Simulation summary

| formula | case | theory | remark | result |
|---|---|---|---|---|
| OH- and H-passivated Si(100)-(2×1) with one of each on every dimer and the OH groups lined up on a single side of the row | full inhibitor layer of aniline (bound by aniline → C6H6N* + H*, opening a bond of the surface), 1.18 nm² supercell, coverage of 2.5 molecules/nm² | r²SCAN+rVV10 | this layer may not form | slab HOMO energy vs. vacuum -4.72 eV; vacuum-referenced conduction band minimum (CBM) of the slab -3.12 eV |
| OH-functionalized amorphous SiO₂ (4.1 groups/nm²) | reaction O-H* + AlMe3 → O-AlMe2* + CH4 (first ligand exchange), lateral cell size 1.45 nm² | r²SCAN+rVV10 | one patch of a glass that a learned potential made | vacuum-aligned highest occupied eigenvalue of the initial slab -8.14 eV; position of the initial slab's lowest empty electronic state relative to E_vac -1.94 eV; change in outward dipole moment per cell from the initial surface to the transition state 0.02 e Å |
| amorphous Si3N4 with 4.3 NH2 and 4.3 NH per nm² | reaction NH2* + aniline → NHPh* + NH3 (surface group's replacement), lateral cell size 1.16 nm² | r²SCAN+rVV10 | one patch of a glass that a learned potential made | vacuum-aligned highest occupied eigenvalue of the initial slab -4.52 eV; position of the initial slab's lowest empty electronic state relative to E_vac -0.78 eV |